Simulation summary

DFT-PBE predicts that HfCoNiSi2 (Cmme, orthorhombic) (remark: doubtful: it includes the strain energy of another functional's geometry) has a relative energy E_rel (reference: Cccm ordering) of -1.625 meV/atom.